First-principles data

Task: estimate the r2SCAN+rVV10//rev-vdW-DF2 result for delta-MoN (space group P63mc) (remark: not checked against measurements).
Answer: ΔGf(200 °C) from Mo(s) and N2(g, 1 bar), harmonic approximation -0.373 eV/atom, ΔGf(300 °C) from Mo(s) and N2(g, 1 bar), harmonic approximation -0.328 eV/atom and ΔGf(400 °C) from Mo(s) and N2(g, 1 bar), harmonic approximation -0.284 eV/atom